DFT results

DFT-HSE06 predicts that a substitutional chlorine impurity (Cl_O) in amorphous InGaZnO4 (at an O site originally bonded to Ga at 1.82 Å, Zn at 2.01 Å, In at 2.11 Å) (remark: a learned potential made the glass; not checked against measurements; one site in one model) has a reaction energy for filling the oxygen vacancy with ½Cl2 (charge state 0 → +1, Fermi level at the CBM, negative if favorable) of -1.56 eV and a reaction energy for filling the oxygen vacancy with ½Cl2 (charge state +2 → +1, Fermi level at the CBM, negative if favorable) of -2.02 eV.